Computed values

Calculations on GaAl3SbAs3 (space group R3m) (-1.2% uniaxial strain along [1-100]) with r²SCAN (remark: without LO-TO splitting) yield a top optical phonon of 371 cm⁻¹. Calculations on Cd4ZnSSe4 (space group Imm2, orthorhombic) (strained +3% in shear between [100] and [010]) with Stillinger-Weber (force field) (remark: without LO-TO splitting) yield a top optical phonon of 411 cm⁻¹. With r²SCAN, we obtain for ZnHg3S3Te (space group R3m, rhombohedral) (remark: without LO-TO splitting) a top optical phonon of 277 cm⁻¹. With PET-MAD-S 1.6 (machine-learned potential), we obtain for CoW (space group Pmma, orthorhombic) (+1.5% biaxial (001) strain at constant perpendicular cell length) (remark: without LO-TO splitting) a top optical phonon of 263 cm⁻¹. With MACE-MPA-0 (machine-learned potential), we obtain for PdPtTiY (space group F-43m, cubic) (remark: without LO-TO splitting) a top optical phonon of 176 cm⁻¹. With PBEsol, we obtain for Mg3Zn2S5 (space group R3m) (remark: without LO-TO splitting) a top optical phonon of 406 cm⁻¹. Calculations on BAl2P2As (space group P3m1, trigonal) with PET-MAD-S 1.6+D3(BJ) (machine-learned potential) (remark: without LO-TO splitting) yield a top optical phonon of 664 cm⁻¹. With PET-MAD-S 1.6 (machine-learned potential), we obtain for SnGe7Si4 (space group P3m1, trigonal) (remark: without LO-TO splitting) a top optical phonon of 398 cm⁻¹. With PBEsol+D3(BJ), we obtain for KBC (space group P-6m2) (remark: doubtful: the smearing may have much effect on the result; without LO-TO splitting) a top optical phonon of 936 cm⁻¹. Calculations on 1T-SiTe2 (+2% uniaxial strain parallel to [11-20]) with optB88-vdW (remark: without LO-TO splitting) yield a top optical phonon of 289 cm⁻¹. Calculations on Sn3S5Se (space group P31m) (-0.75% biaxial strain in the (0001) plane) with r2SCAN+D3(BJ) (remark: without LO-TO splitting) yield a top optical phonon of 341 cm⁻¹. Calculations on BaZn2SiSn (space group I4mm, tetragonal) with SevenNet-0 (machine-learned potential) (remark: without LO-TO splitting) yield a top optical phonon of 209 cm⁻¹.